- hexagonal Dy₅Ge₃C in P6₃/mcm: r²SCAN (remark: 4f moments left out) net magnetization 0.00 μ_B/atom
- inverse trirutile WCr₂O₆ in P4₂/mnm: r2SCAN+U net magnetization 0.00 μ_B/atom